Calculated properties

amorphous In-Ga-Zn oxide (In:Ga:Zn = 3:2:1), O atom (neighbours Ga at 1.84 Å (which has 4 O), In at 2.15 Å (6 O), In at 2.22 Å (4 O); 5.13 Å from the defect) at an O vacancy (charge +1; the missing O was bonded to 1 In, 1 Ga and 1 Zn; nearest metals Zn at 2.1 Å, In at 2.4 Å, Ga at 2.4 Å, Ga at 2.6 Å and Zn at 3.2 Å)
functional: r2SCAN meta-GGA
remark: not checked against measurements; a learned potential made the glass; this form is never the stable one in HSE06
one-third of the trace of the ¹⁷O hyperfine tensor: -40.6 MHz
¹⁷O hyperfine principal value (smallest in magnitude): -25.9 MHz
¹⁷O hyperfine tensor eigenvalue of second-largest magnitude: -26.0 MHz
¹⁷O hyperfine coupling A_zz (largest-magnitude principal value): -70.1 MHz

InGaZnO4 (amorphous), O atom (neighbours Ga at 1.84 Å (which has 4 O), Ga at 1.85 Å (3 O), Zn at 1.93 Å (4 O); 3.35 Å from the defect) at an O vacancy holding one H (charge 0; as H on metal; the missing O was bonded to 2 Ga and 1 Zn; nearest metals Zn at 1.8 Å, Ga at 1.9 Å, Ga at 1.9 Å, Zn at 3.2 Å and In at 3.3 Å)
functional: LAK on r2SCAN geometries
remark: not checked against measurements; a learned potential made the glass; it may ionize in a larger cell; this form is never the stable one in HSE06
one-third of the trace of the ¹⁷O hyperfine tensor: -68.8 MHz
¹⁷O hyperfine principal value (smallest in magnitude): -55.4 MHz
¹⁷O hyperfine tensor eigenvalue of second-largest magnitude: -55.6 MHz
¹⁷O hyperfine coupling A_zz (largest-magnitude principal value): -95.4 MHz

Ga2O3 (amorphous), O atom (neighbours Ga at 1.80 Å (which has 4 O), Ga at 1.87 Å (3 O), Ga at 2.23 Å (5 O); 2.91 Å from the defect) at an O vacancy (charge +1; the missing O was bonded to 3 Ga; nearest metals Ga at 1.9 Å, Ga at 2.2 Å, Ga at 2.3 Å, Ga at 3.3 Å and Ga at 3.4 Å)
functional: r2SCAN meta-GGA
remark: not checked against measurements; a learned potential made the glass; this form is never the stable one in HSE06
one-third of the trace of the ¹⁷O hyperfine tensor: -52.1 MHz
¹⁷O hyperfine principal value (smallest in magnitude): -34.2 MHz
¹⁷O hyperfine tensor eigenvalue of second-largest magnitude: -34.9 MHz
¹⁷O hyperfine coupling A_zz (largest-magnitude principal value): -87.3 MHz

amorphous In-Ga-Zn oxide (In:Ga:Zn = 1:3:2), O atom (neighbours Ga at 1.77 Å (which has 3 O), Ga at 1.86 Å (4 O); 2.76 Å from the defect) at an O vacancy (charge +1; the missing O was bonded to 2 Ga and 1 Zn; nearest metals Ga at 1.9 Å, Zn at 2.0 Å, Ga at 2.2 Å, Ga at 3.7 Å and Zn at 3.9 Å)
functional: LAK on r2SCAN geometries
remark: not checked against measurements; a learned potential made the glass; this form is never the stable one in HSE06
one-third of the trace of the ¹⁷O hyperfine tensor: -35.1 MHz
¹⁷O hyperfine principal value (smallest in magnitude): -24.6 MHz
¹⁷O hyperfine tensor eigenvalue of second-largest magnitude: -25.3 MHz
¹⁷O hyperfine coupling A_zz (largest-magnitude principal value): -55.3 MHz

amorphous In-Ga oxide (In:Ga = 3:1), O atom (neighbours Ga at 1.80 Å (which has 4 O), In at 2.12 Å (6 O), In at 2.16 Å (5 O); 5.28 Å from the defect) at an O vacancy holding one H (charge 0; as H on metal; the missing O was bonded to 2 In and 2 Ga; nearest metals Ga at 2.0 Å, In at 2.3 Å, Ga at 2.4 Å, In at 2.4 Å and Ga at 3.4 Å)
functional: HSE06 on r2SCAN geometries
remark: not checked against measurements; a learned potential made the glass; it may ionize in a larger cell; this form is never the stable one in HSE06
one-third of the trace of the ¹⁷O hyperfine tensor: -57.7 MHz
¹⁷O hyperfine principal value (smallest in magnitude): -47.2 MHz
¹⁷O hyperfine tensor eigenvalue of second-largest magnitude: -47.7 MHz
¹⁷O hyperfine coupling A_zz (largest-magnitude principal value): -78.2 MHz

amorphous InGaZnO_x (In/Ga/Zn molar ratio 1/3/6), O atom (neighbours Ga at 1.80 Å (which has 4 O), Zn at 1.91 Å (4 O), Zn at 2.00 Å (4 O); 2.57 Å from the defect) at interstitial H (charge 0; as H on metal; nearest metals Zn at 1.7 Å, Zn at 1.7 Å, Ga at 2.5 Å, Zn at 2.9 Å and In at 3.4 Å)
functional: r2SCAN meta-GGA
remark: a learned potential made the glass; the structure isn't a minimum in HSE06; this form is never the stable one in HSE06
one-third of the trace of the ¹⁷O hyperfine tensor: -11.7 MHz
¹⁷O hyperfine principal value (smallest in magnitude): 3.3 MHz
¹⁷O hyperfine tensor eigenvalue of second-largest magnitude: 3.4 MHz
¹⁷O hyperfine coupling A_zz (largest-magnitude principal value): -41.9 MHz

amorphous InGaZnO_x (In/Ga/Zn molar ratio 5/1/6), O atom (neighbours Zn at 1.93 Å (which has 4 O), Zn at 1.94 Å (4 O), In at 2.17 Å (5 O), In at 2.44 Å (6 O); 2.37 Å from the defect) at interstitial H (charge 0; as H on metal; nearest metals Zn at 1.8 Å, Zn at 1.8 Å, In at 2.1 Å, Zn at 2.9 Å and In at 3.5 Å)
functional: LAK on r2SCAN geometries
remark: a learned potential made the glass; the structure isn't a minimum in HSE06; this form is never the stable one in HSE06
one-third of the trace of the ¹⁷O hyperfine tensor: -32.9 MHz
¹⁷O hyperfine principal value (smallest in magnitude): -10.1 MHz
¹⁷O hyperfine tensor eigenvalue of second-largest magnitude: -10.4 MHz
¹⁷O hyperfine coupling A_zz (largest-magnitude principal value): -78.0 MHz

amorphous oxide of In and Zn in the atomic ratio 1:3, O atom (neighbours Zn at 1.94 Å (which has 3 O), Zn at 1.94 Å (4 O), Zn at 2.01 Å (5 O), Zn at 2.18 Å (5 O); 2.71 Å from the defect) at an O vacancy holding two H (charge +1; as two H on metals; the missing O was bonded to 1 In and 3 Zn; nearest metals Zn at 1.9 Å, Zn at 2.1 Å, Zn at 2.2 Å, In at 2.4 Å and Zn at 3.0 Å)
functional: HSE06 on r2SCAN geometries
remark: a learned potential made the glass; the structure isn't a minimum in HSE06; this form is never the stable one in HSE06
one-third of the trace of the ¹⁷O hyperfine tensor: -5.4 MHz
¹⁷O hyperfine principal value (smallest in magnitude): 9.0 MHz
¹⁷O hyperfine tensor eigenvalue of second-largest magnitude: 9.2 MHz
¹⁷O hyperfine coupling A_zz (largest-magnitude principal value): -34.4 MHz